Simulation summary

- amorphous In-Ga-Zn-O (In:Ga:Zn = 3:1:2), In atom (bonded to 6 O; 3.84 Å from the defect) at an O vacancy holding one H (charge +1; as H on metal; the missing O was bonded to 2 In and 2 Zn; nearest metals Zn at 1.9 Å, In at 2.1 Å, In at 2.9 Å, Zn at 3.1 Å and Ga at 3.1 Å): LAK on r2SCAN geometries (remark: such values missed their lab check, which had only other elements; a learned potential made the glass) ¹¹⁵In quadrupolar coupling constant C_Q -213 MHz